First-principles data

pristine (010) facet of Pnma NiSi (smallest lattice constant b), surface Ni atom (bonded to 4 Si, and to Cl of the adsorbate; 0.2 Å above the adsorbate-free surface's top heavy atom) beside intact adsorbed InCl3, surface coverage 0.89 nm⁻² by RPBE ΔSCF on r²SCAN+rVV10 geometries (remark: its lab check passed, but had no case like this; the thin slab distorts; the surface is metastable, as it has a lower form; partly dissociated, with a bond stretched by over 18%; at best metastable, as a reacted form is lower) => EB(Ni 2p3/2) − EB(substrate Ni 2p3/2) -0.81 eV